DFT results

r2SCAN meta-GGA predicts that Mn5Ge (Cmmm) has an equilibrium crystal shape (ECS) elongation of 1.03, a particle flatness (Wulff model) of 1, a Wulff-averaged surface energy of 1.43 J m⁻², a formation energy of a 5-nanometer particle of 0.074 eV/atom and a particle sphericity from the Wulff construction of 0.93.
r2SCAN meta-GGA predicts that tetragonal lanthanum dicarbide has an equilibrium crystal shape (ECS) elongation of 1.38, a particle flatness (Wulff model) of 1, an area fraction of the dominant facet family in the Wulff shape of 73 %, a Wulff-averaged surface energy of 0.73 J m⁻² and a formation energy of a 5-nanometer particle of -0.205 eV/atom.
r2SCAN meta-GGA gives ZnTeO4 (Cmmm) an equilibrium crystal shape (ECS) elongation of 1.03, a particle flatness (Wulff model) of 4.08, an area fraction of the dominant facet family in the Wulff shape of 66 %, a Wulff-averaged surface energy of 0.562 J m⁻², a formation energy of a 5-nanometer particle of -1.159 eV/atom and a particle sphericity from the Wulff construction of 0.67.
r2SCAN meta-GGA gives Ca2PaP3 (C2/m) an equilibrium crystal shape (ECS) elongation of 1, a particle flatness (Wulff model) of 1.01, an area fraction of the dominant facet family in the Wulff shape of 67 %, a Wulff-averaged surface energy of 0.72 J m⁻², a formation energy of a 5-nanometer particle of -1.322 eV/atom and a particle sphericity from the Wulff construction of 0.81.
r²SCAN+rVV10 predicts that Zn2Sn2As3N (C2) has an equilibrium crystal shape (ECS) elongation of 1.03, a particle flatness (Wulff model) of 1.09, an area fraction of the dominant facet family in the Wulff shape of 22 %, a Wulff-averaged surface energy of 0.833 J m⁻², a formation energy of a 5-nanometer particle of 0.003 eV/atom and a particle sphericity from the Wulff construction of 0.95.
r2SCAN meta-GGA predicts that TiMnGe (P-62m) has an equilibrium crystal shape (ECS) elongation of 1, a particle flatness (Wulff model) of 1.08, a Wulff-averaged surface energy of 1.77 J m⁻², a formation energy of a 5-nanometer particle of -0.369 eV/atom and a particle sphericity from the Wulff construction of 0.95.
r²SCAN+rVV10 gives Pd3S8 (R-3) an equilibrium crystal shape (ECS) elongation of 1, a particle flatness (Wulff model) of 1.02, a Wulff-averaged surface energy of 0.499 J m⁻² and a formation energy of a 5-nanometer particle of -0.167 eV/atom.
r2SCAN meta-GGA gives MnZn8 (I4/mmm) an equilibrium crystal shape (ECS) elongation of 1.02, a particle flatness (Wulff model) of 1, an area fraction of the dominant facet family in the Wulff shape of 90 %, a Wulff-averaged surface energy of 0.73 J m⁻², a formation energy of a 5-nanometer particle of 0.068 eV/atom and a particle sphericity from the Wulff construction of 0.87.
r²SCAN+D4 predicts that 1T-TiSe2 (P-3m1) has an equilibrium crystal shape (ECS) elongation of 1, a particle flatness (Wulff model) of 3.58, an area fraction of the dominant facet family in the Wulff shape of 63 %, a Wulff-averaged surface energy of 0.30 J m⁻², a formation energy of a 5-nanometer particle of -1.236 eV/atom and a particle sphericity from the Wulff construction of 0.71.
r²SCAN+rVV10 gives Sc3Cu4Ge4 (Immm) an equilibrium crystal shape (ECS) elongation of 1.03, a particle flatness (Wulff model) of 1.13, an area fraction of the dominant facet family in the Wulff shape of 38 %, a Wulff-averaged surface energy of 1.65 J m⁻², a formation energy of a 5-nanometer particle of -0.429 eV/atom and a particle sphericity from the Wulff construction of 0.95.
r²SCAN+rVV10 predicts that RbDyCdSe3 (Cmcm) has an equilibrium crystal shape (ECS) elongation of 1.07, a particle flatness (Wulff model) of 1.47, an area fraction of the dominant facet family in the Wulff shape of 37 %, a Wulff-averaged surface energy of 0.47 J m⁻², a formation energy of a 5-nanometer particle of -1.465 eV/atom and a particle sphericity from the Wulff construction of 0.89.
r²SCAN+rVV10 gives Hf3Zn2Ga10Al (P4mm) an equilibrium crystal shape (ECS) elongation of 1, a particle flatness (Wulff model) of 1.23, a Wulff-averaged surface energy of 1.11 J m⁻², a formation energy of a 5-nanometer particle of -0.109 eV/atom, a particle sphericity from the Wulff construction of 0.92 and a proportion of the equilibrium crystal habit covered by {001} faces of 18.4 %.
r2SCAN meta-GGA predicts that Pd3Te4 (C2/m) has an equilibrium crystal shape (ECS) elongation of 1.1, a particle flatness (Wulff model) of 1.513, an area fraction of the dominant facet family in the Wulff shape of 32 %, a Wulff-averaged surface energy of 0.33 J m⁻², a formation energy of a 5-nanometer particle of -0.277 eV/atom and a particle sphericity from the Wulff construction of 0.87.
r²SCAN+rVV10 predicts that LiMg8Ge4 (Pm-3m) (remark: with most of the surface rearranged) has an equilibrium crystal shape (ECS) elongation of 1, a particle flatness (Wulff model) of 1, an area fraction of the dominant facet family in the Wulff shape of 64 %, a Wulff-averaged surface energy of 0.771 J m⁻², a formation energy of a 5-nanometer particle of -0.159 eV/atom and a particle sphericity from the Wulff construction of 0.96.
r2SCAN meta-GGA gives Zr4AlC2 (Cmcm) an equilibrium crystal shape (ECS) elongation of 1.02, a particle flatness (Wulff model) of 1.022, an area fraction of the dominant facet family in the Wulff shape of 41 %, a Wulff-averaged surface energy of 1.93 J m⁻², a formation energy of a 5-nanometer particle of -0.466 eV/atom and a particle sphericity from the Wulff construction of 0.91.
r2SCAN meta-GGA predicts that Mn3Co4Ge (I4/mmm) has an equilibrium crystal shape (ECS) elongation of 1, a particle flatness (Wulff model) of 1.03, an area fraction of the dominant facet family in the Wulff shape of 20 %, a Wulff-averaged surface energy of 2.207 J m⁻², a formation energy of a 5-nanometer particle of 0.003 eV/atom and a particle sphericity from the Wulff construction of 0.96.
r2SCAN meta-GGA gives LaCo2As2 (I4/mmm) an equilibrium crystal shape (ECS) elongation of 1, a particle flatness (Wulff model) of 1.575, a Wulff-averaged surface energy of 0.86 J m⁻², a formation energy of a 5-nanometer particle of -0.628 eV/atom and a particle sphericity from the Wulff construction of 0.85.
r2SCAN meta-GGA predicts that L21 Co2NbAl has an equilibrium crystal shape (ECS) elongation of 1, a particle flatness (Wulff model) of 1, a Wulff-averaged surface energy of 2.74 J m⁻², a formation energy of a 5-nanometer particle of -0.174 eV/atom and a particle sphericity from the Wulff construction of 0.94.
r2SCAN meta-GGA predicts that TiAu2 (I4/mmm) has an equilibrium crystal shape (ECS) elongation of 1.23, a particle flatness (Wulff model) of 1, an area fraction of the dominant facet family in the Wulff shape of 30 %, a Wulff-averaged surface energy of 1.56 J m⁻², a formation energy of a 5-nanometer particle of -0.275 eV/atom and a particle sphericity from the Wulff construction of 0.94.
r2SCAN meta-GGA predicts that YAg2 (I4/mmm) has an equilibrium crystal shape (ECS) elongation of 1.15, a particle flatness (Wulff model) of 1, an area fraction of the dominant facet family in the Wulff shape of 29 %, a Wulff-averaged surface energy of 1.17 J m⁻², a formation energy of a 5-nanometer particle of -0.116 eV/atom and a particle sphericity from the Wulff construction of 0.94.
r²SCAN+rVV10 gives Nd2RhGe3 (Pmm2) an equilibrium crystal shape (ECS) elongation of 1.02, a particle flatness (Wulff model) of 1.072, an area fraction of the dominant facet family in the Wulff shape of 50 %, a Wulff-averaged surface energy of 1.21 J m⁻², a formation energy of a 5-nanometer particle of -0.679 eV/atom and a particle sphericity from the Wulff construction of 0.93.
r2SCAN meta-GGA gives Ti4Ta2C5 (C2/m) an equilibrium crystal shape (ECS) elongation of 1.01, a particle flatness (Wulff model) of 1.003, an area fraction of the dominant facet family in the Wulff shape of 65 %, a Wulff-averaged surface energy of 2.15 J m⁻², a formation energy of a 5-nanometer particle of -0.735 eV/atom and a particle sphericity from the Wulff construction of 0.82.
r²SCAN+rVV10 predicts that Zr3Tc2In (P4/mmm) has an equilibrium crystal shape (ECS) elongation of 1, a particle flatness (Wulff model) of 1.318, an area fraction of the dominant facet family in the Wulff shape of 23 %, a Wulff-averaged surface energy of 2.15 J m⁻², a formation energy of a 5-nanometer particle of -0.138 eV/atom and a particle sphericity from the Wulff construction of 0.94.
r²SCAN+rVV10 gives SrSiF6 (strontium hexafluorosilicate) (R-3m) an equilibrium crystal shape (ECS) elongation of 1.7, a particle flatness (Wulff model) of 1, an area fraction of the dominant facet family in the Wulff shape of 72 %, a Wulff-averaged surface energy of 0.53 J m⁻², a formation energy of a 5-nanometer particle of -3.811 eV/atom and a particle sphericity from the Wulff construction of 0.87.
r2SCAN meta-GGA predicts that MoAs4 (C2/c) (remark: with most of the surface rearranged) has an equilibrium crystal shape (ECS) elongation of 1.12, a particle flatness (Wulff model) of 1.16, an area fraction of the dominant facet family in the Wulff shape of 33 %, a Wulff-averaged surface energy of 0.67 J m⁻², a formation energy of a 5-nanometer particle of 0.013 eV/atom and a particle sphericity from the Wulff construction of 0.91.
r2SCAN meta-GGA predicts that ScTi9N9 (P-1) has an equilibrium crystal shape (ECS) elongation of 1.01, a particle flatness (Wulff model) of 1.01, an area fraction of the dominant facet family in the Wulff shape of 34 %, a Wulff-averaged surface energy of 1.561 J m⁻², a formation energy of a 5-nanometer particle of -1.752 eV/atom and a particle sphericity from the Wulff construction of 0.81.
r2SCAN meta-GGA predicts that Ti8AlC4 (I4/m) has an equilibrium crystal shape (ECS) elongation of 1.15, a particle flatness (Wulff model) of 1, an area fraction of the dominant facet family in the Wulff shape of 28 %, a Wulff-averaged surface energy of 2.368 J m⁻², a formation energy of a 5-nanometer particle of -0.495 eV/atom and a particle sphericity from the Wulff construction of 0.95.
r2SCAN meta-GGA gives BaIn2F8 (C2/m) an equilibrium crystal shape (ECS) elongation of 1.12, a particle flatness (Wulff model) of 1.07, an area fraction of the dominant facet family in the Wulff shape of 27 %, a Wulff-averaged surface energy of 0.504 J m⁻², a formation energy of a 5-nanometer particle of -3.168 eV/atom and a particle sphericity from the Wulff construction of 0.92.
r²SCAN+D4 gives SbAs (R3m) an equilibrium crystal shape (ECS) elongation of 1, a particle flatness (Wulff model) of 1.75, an area fraction of the dominant facet family in the Wulff shape of 58 %, a Wulff-averaged surface energy of 0.40 J m⁻², a formation energy of a 5-nanometer particle of 0.086 eV/atom and a particle sphericity from the Wulff construction of 0.83.
r2SCAN meta-GGA gives Zr8C4O3 (C2/m) an equilibrium crystal shape (ECS) elongation of 1.07, a particle flatness (Wulff model) of 1.03, a Wulff-averaged surface energy of 1.714 J m⁻², a formation energy of a 5-nanometer particle of -1.514 eV/atom and a particle sphericity from the Wulff construction of 0.85.
r2SCAN meta-GGA predicts that Ba8Nb7O24 (P3m1) (remark: with most of the surface rearranged) has an equilibrium crystal shape (ECS) elongation of 1, a particle flatness (Wulff model) of 1.71, an area fraction of the dominant facet family in the Wulff shape of 47 %, a Wulff-averaged surface energy of 0.76 J m⁻², a formation energy of a 5-nanometer particle of -3.044 eV/atom and a particle sphericity from the Wulff construction of 0.84.
r2SCAN meta-GGA gives Sr2Ir3O8 (C2/m) an equilibrium crystal shape (ECS) elongation of 1.18, a particle flatness (Wulff model) of 1.18, an area fraction of the dominant facet family in the Wulff shape of 30 %, a Wulff-averaged surface energy of 1.00 J m⁻², a formation energy of a 5-nanometer particle of -1.496 eV/atom and a particle sphericity from the Wulff construction of 0.92.